Calculated properties

formula	symmetry	system	theory	work function [eV]
ThWB4	Cmmm	(221) surface	DFT-r2SCAN	3.68